Q: What does one-shot HSE06 on r2SCAN+rVV10 orbitals and geometries give for a free-standing ZrO<sub>2</sub> slab (parent phase: tetragonal P42/nmc, orientation: (101), cation layers: 6) (indexed on a 3.6 × 3.6 × 5.2 Å cell, clean, co-doped with 1 Al for Zr and 1 F for O per 45 Å² cell in the second cation layer) (remark: the same calculation in r2SCAN+rVV10 missed its lab check)?
A: The E<sub>seg</sub> (referenced to the film center, negative if favorable) is -0.299 eV per Al.